Computed values

- trigonal HfZrO2 [P321]: CHGNet 0.3.0 (machine-learned potential) lowest optical phonon at the zone centre (negative if imaginary) -61.32 cm⁻¹